Sn-doped polar orthorhombic Hf0.5Zr0.5O2 (Pca2₁) with Sn on 6.25% of cation sites, (001) thin film under +2% biaxial strain, one quasirandom Hf15Zr15Sn2O64 supercell | r2SCAN+rVV10 (remark: not checked against measurements) | mean static dielectric constant at fixed strain 25.0 | out-of-plane static dielectric constant at fixed strain 26.5 | average high-frequency dielectric constant ε∞ 4.86 | static dielectric tensor component ε11 at fixed strain, with 1 along the long axis a 20.2 | ε22^S (static) 28.3 | low-frequency dielectric constant along [001], the polar axis, at constant strain 26.5
tetragonal (P42/nmc) phase of Hf0.5Zr0.5O2 doped with Ca on 6.25% of cation sites, with 3.12% of the O sites vacant for charge compensation, on a (111) polar-phase template at -2% epitaxial strain, in its own energetically favored orientation, one Hf15Zr15Ca2O62 quasirandom configuration | r²SCAN (remark: the same calculation in r2SCAN+rVV10 missed its lab check; the tetragonal cell is distorted, and is tetragonal only on average) | mean static dielectric constant at fixed strain 24.4 | clamped static out-of-plane κ for a fourfold axis about 55° to the film normal 27.3 | smallest principal component of the clamped static dielectric tensor 22.0 | intermediate principal static dielectric constant (strain-clamped) 23.6 | highest principal static k value at fixed strain 27.5
tetragonal (P42/nmc) phase of Hf0.5Zr0.5O2 doped with Y on 12.5% of cation sites, with 3.12% of the O sites vacant for charge compensation, on a (111) polar-phase template at +2% epitaxial strain, in its own energetically favored orientation, one Hf14Zr14Y4O62 quasirandom configuration | LDA (remark: the same calculation in r2SCAN+rVV10 missed its lab check; the tetragonal cell is distorted, and is tetragonal only on average) | mean static dielectric constant at fixed strain 31.1 | clamped static out-of-plane κ for a fourfold axis about 55° to the film normal 23.5 | smallest principal component of the clamped static dielectric tensor 22.3 | intermediate principal static dielectric constant (strain-clamped) 28.0 | highest principal static k value at fixed strain 42.9
tetragonal (P42/nmc) ZrO2 co-doped with 3.12 at.% Mg and 3.12 at.% Mo (cation basis), zero pressure, one Zr30MgMoO64 SQS | PBEsol (remark: the same calculation in r2SCAN+rVV10 missed its lab check) | mean static dielectric constant at fixed strain 47.5 | smallest principal component of the clamped static dielectric tensor 21.2 | intermediate principal static dielectric constant (strain-clamped) 59.2 | highest principal static k value at fixed strain 62.1
tetragonal (P42/nmc) phase of ZrO2 doped with Lu on 6.25% of cation sites, with 1.56% of the O sites vacant for charge compensation, on a (111) polar-phase template at 0% epitaxial strain, in its own energetically favored orientation, one Zr30Lu2O63 quasirandom configuration | LDA (remark: the same calculation in r2SCAN+rVV10 missed its lab check) | mean static dielectric constant at fixed strain 36.6 | clamped static out-of-plane κ for a fourfold axis about 55° to the film normal 34.6 | smallest principal component of the clamped static dielectric tensor 22.2 | intermediate principal static dielectric constant (strain-clamped) 43.1 | highest principal static k value at fixed strain 44.5
rutile TiO2, (111) film clamped to the lattice of WO2, space group C2/c, the ideal rutile cell's axes a ≤ b, single domain at 0 K and fixed strain | PBEsol (remark: the same calculation in r2SCAN+rVV10 missed its lab check; undoped rutile TiO2 comes out much too soft) | avg. static dielectric constant κ 105 | static dielectric constant εs normal to the film plane 109 | static εr (E ∥ a) 81.6 | total (electronic + ionic) dielectric constant along b 81.6 | static relative permittivity along the c axis 151
monoclinic (P21/c) Hf0.5Zr0.5O2, clamped to the polar phase's (101) plane at -2% biaxial strain, in its own lowest orientation, one quasi-random Hf16Zr16O64 cell | r²SCAN (remark: not checked against measurements; the monoclinic phase is strongly distorted) | mean static dielectric constant at fixed strain 31.3 | static permittivity normal to the film (at fixed strain, with its long axis at about 45° to the film's normal, its twofold axis in the film's plane and the normal within its acute angle) 23.6 | average high-frequency dielectric constant ε∞ 4.69 | smallest principal component of the clamped static dielectric tensor 16.8 | intermediate principal static dielectric constant (strain-clamped) 25.0 | highest principal static k value at fixed strain 52.2
Sr-substituted m-phase ZrO2 (P21/c) with a Sr cation fraction of 6.25% and a compensating O-vacancy fraction of 3.12%, on a (001) polar-phase template at -2% epitaxial strain, in its own energetically favored orientation, one Zr30Sr2O62 quasirandom configuration | PBEsol (remark: not checked against measurements) | mean static dielectric constant at fixed strain 20.6 | clamped out-of-plane static dielectric constant with the long axis normal to the film and the 2-fold axis in-plane 17.7 | average high-frequency dielectric constant ε∞ 5.20 | smallest principal component of the clamped static dielectric tensor 17.7 | intermediate principal static dielectric constant (strain-clamped) 20.9 | highest principal static k value at fixed strain 23.4
Sc-substituted m-phase ZrO2 (P21/c) with a Sc cation fraction of 6.25% and a compensating O-vacancy fraction of 1.56%, on a (001) polar-phase template at +2% epitaxial strain, in its own energetically favored orientation, one Zr30Sc2O63 quasirandom configuration | r2SCAN+rVV10 (remark: not checked against measurements) | mean static dielectric constant at fixed strain 19.2 | static permittivity normal to the film at fixed strain, with its long axis in the film's plane and its twofold axis in the film's plane 21.4 | average high-frequency dielectric constant ε∞ 4.81 | smallest principal component of the clamped static dielectric tensor 16.5 | intermediate principal static dielectric constant (strain-clamped) 19.7 | highest principal static k value at fixed strain 21.4
tetragonal P42/nmc HfO2 containing 50 substitutional Zr atoms per 100 cation sites (dopants successively filling adjacent cation sheets normal to the polar phase's [100] direction), fully relaxed Hf16Zr16O64 supercell | PBEsol (remark: the same calculation in r2SCAN+rVV10 missed its lab check; functionals disagree widely) | mean static dielectric constant at fixed strain 70.0 | smallest principal component of the clamped static dielectric tensor 18.7 | intermediate principal static dielectric constant (strain-clamped) 90.7 | highest principal static k value at fixed strain 100.6
tetragonal (P42/nmc) phase of ZrO2 doped with Be on 3.12% of cation sites, with 1.56% of the O sites vacant for charge compensation, zero pressure, one Zr31BeO63 SQS | r²SCAN (remark: the same calculation in r2SCAN+rVV10 missed its lab check; the cell is held, and may deform if free) | mean static dielectric constant at fixed strain 47.6 | smallest principal component of the clamped static dielectric tensor 19.7 | intermediate principal static dielectric constant (strain-clamped) 58.1 | highest principal static k value at fixed strain 65.1
tetragonal (P42/nmc) phase of Hf0.5Zr0.5O2 doped with Y on 6.25% of cation sites, with 1.56% of the O sites vacant for charge compensation, on a (111) polar-phase template at -2% epitaxial strain, in its own energetically favored orientation, one Hf15Zr15Y2O63 quasirandom configuration | LDA (remark: the same calculation in r2SCAN+rVV10 missed its lab check) | mean static dielectric constant at fixed strain 34.4 | clamped static out-of-plane κ for a fourfold axis about 55° to the film normal 40.9 | smallest principal component of the clamped static dielectric tensor 21.7 | intermediate principal static dielectric constant (strain-clamped) 32.8 | highest principal static k value at fixed strain 48.7
t-phase (P42/nmc) HfO2 with Y and Sc dopants on 6.25% and 6.25% of the cation sites and compensating vacancies on 3.12% of the O sublattice, zero pressure, one Hf28Y2Sc2O62 SQS | r2SCAN+rVV10 (remark: this method missed its lab check; the tetragonal cell is distorted, and is tetragonal only on average) | mean static dielectric constant at fixed strain 25.9 | smallest principal component of the clamped static dielectric tensor 21.7 | intermediate principal static dielectric constant (strain-clamped) 26.9 | highest principal static k value at fixed strain 29.0
Pr-substituted m-phase HfO2 (P21/c) with a Pr cation fraction of 6.25% and a compensating O-vacancy fraction of 1.56%, zero pressure, one Hf30Pr2O63 SQS | LDA | mean static dielectric constant at fixed strain 17.9 | smallest principal component of the clamped static dielectric tensor 14.8 | intermediate principal static dielectric constant (strain-clamped) 18.6 | highest principal static k value at fixed strain 20.2
a (001) superlattice of rock-salt SrO and BaO, 2 and 2 cation planes in turn, stress-free, space group P4/nmm, pseudocubic axes a ≤ b, single domain at 0 K and fixed strain | LDA (remark: not checked against measurements) | avg. static dielectric constant κ 34.2 | out-of-plane static dielectric constant 32.0 | static εr (E ∥ a) 35.3 | total (electronic + ionic) dielectric constant along b 35.3 | static relative permittivity along the c axis 32.0
yttrium-substituted ZrO2 in the polar oIII phase (Pca2_1, 12.5 cat.% dopant aggregated on neighboring cation sites, compensated by V_O on 3.12% of the O sublattice), fully relaxed Zr28Y4O62 supercell | LDA (remark: the polar phase is strongly distorted) | mean static dielectric constant at fixed strain 28.0 | average high-frequency dielectric constant ε∞ 5.30 | static dielectric tensor component ε11 at fixed strain, with 1 along the long axis a 22.6 | ε22^S (static) 27.4 | low-frequency dielectric constant along [001], the polar axis, at constant strain 34.0